Computed values

| Formula | System | Method | Remark | ⟨dM–NH2⟩ for 1-coordinate surface NH2 [angstrom] | Average Bader charge on surface NH2 species coordinated to 1 metal atom [e] | ⟨dM–NH3⟩ for 1-coordinate surface NH3 [angstrom] | Average Bader charge on surface NH3 species coordinated to 1 metal atom [e] | Average surface M–O_2c bond length [angstrom] | Mean Bader charge of 2-coordinate oxygen at the surface [e] |
|---|---|---|---|---|---|---|---|---|---|
| a free-standing (11-20) film of 10 cation layers cut from wurtzite (P63mc) GaN | with 3 H2O taken up on each face per 29 Å² cell | r2SCAN+rVV10 | not checked against measurements | 1.87 | -0.53 | 2.01 | 0.12 | 1.82 | -1.29 |